r2SCAN+rVV10 gives Hf(NMe2)4 adsorbed on AlN(0001), with three F for every four top Al atoms (coverage 1.00 × 10¹⁴ cm⁻², molecular state) (remark: partly dissociated, with a bond stretched by over 18%; the slab has an unscreened polarization field; a bond of the surface opens) a shortest bond from adsorbate Hf to surface F of 2.15 Å, a shortest bond from adsorbate N to surface Al of 2.00 Å, a largest change in Hf-N bond length on adsorption of 0.376 Å, a largest change in C-N bond length on adsorption of 0.055 Å and a largest change in C-H bond length on adsorption of -0.013 Å.